| formula | space group | method | remark | result |
|---|---|---|---|---|
| cubic CrPdNi4 | F-43m, cubic | r2SCAN+rVV10 | not the ground state | D(E) averaged from about 0.2 eV below to about 0.2 eV above EF 1.707 states/eV per atom; spin polarisation near the Fermi level -4.25 %; largest on-site spin moment 3.448 μB |
| hexagonal LaAgSb | P63/mmc, hexagonal | AM05 | - | V/N 26.0 Å3/atom |
| tetragonal RuCuGa2 | P4/mmm, tetragonal | r²SCAN | - | product of resistivity and electron mean free path along the c direction 12.00 10⁻¹⁶ Ω m² |
| TaNbCuAl3 | R3m | r²SCAN | - | a-axis lattice constant 5.115 angstrom; length of lattice vector c 11.89 angstrom; density ρ 7.737 g/cm^3; ⟨dNN⟩ 2.609 angstrom; shortest Ta–neighbor distance in the first coordination shell 2.888 angstrom; longest Ta–neighbour distance in the first coordination sphere 3.142 angstrom |